Within HSE06, Ni₂Ru₃ [Cmmm, orthorhombic] is found to have a formation energy from the elements of 0.3 eV atom⁻¹.

CHf₃N₂Ti₆ [C2/m, monoclinic] was studied in HSE06, where its formation energy from the elements equals -0.9 eV atom⁻¹.